DFT results

| Formula | Symmetry | Case | Theory | Remark | Theoretical band gap [eV] |
|---|---|---|---|---|---|
| Ga₃NPAs | Imm2, orthorhombic | (010) surface, 5.5 Å thick | AM05 | doubtful: the gap is so narrow that the bands may be crossed or inverted | 0.04 |
| hafnium lead carbide MAX phase | - | - | HSE06 hybrid DFT | - | 0.00 |
| MgLaY | - | (100) film, about 8 Å thick, with In for the outermost Mg | HSE12s+SOC | - | 0.00 |
| TlRuF₆ | R3̄m, rhombohedral | (112̄0) surface, 7.7 Å thick | HSE06 hybrid DFT | - | 2.72 |
| Sn₂SrSe₃ | P3̄m1, trigonal | (101̄0) surface, 7.4 Å thick | GW (G0W0@r2SCAN) | - | 1.54 |
| BiCa₂SbO₇ | Imma, orthorhombic | - | r2SCAN meta-GGA | - | 1.28 |
| Al₂Ir₃Mn | P3̄m1, trigonal | (101̄0) surface, 14.7 Å thick | SCAN+rVV10 | - | 0.00 |
| TaNb3P8 | P1 | - | M06-SX | - | 0.00 |
| In₃BAs₂Sb₂ | Cm, monoclinic | - | HISS+SOC | - | 0.44 |
| cobalt pyrovanadate | C2/m, monoclinic | (110) surface, 9.8 Å thick | DFT (PBEsol) | - | 0.00 |
| Cd₂ZnLi₃Rb₃S₆ | F222, orthorhombic | - | r2SCAN meta-GGA | - | 2.69 |
| InYSe₃ | P2₁/m, monoclinic | - | r2SCAN meta-GGA | - | 1.75 |
| Rh₃ScY₂ | - | (010)-oriented slab, ~14 Å thick ({110} of the parent cubic lattice) | HISS+SOC | - | 0.00 |
| calcium hydride iodide | P4/nmm, tetragonal | 2D slab, 1 monolayer | HSE06+D3 | - | 4.87 |
| AlAu₅Pd₆ | Immm, orthorhombic | (001) surface, 18.7 Å thick | HISS | - | 0.00 |
| La2Ni2AsP | P-6m2 | (11-20) surface, 8.1 Å film | r2SCAN meta-GGA | - | 0.00 |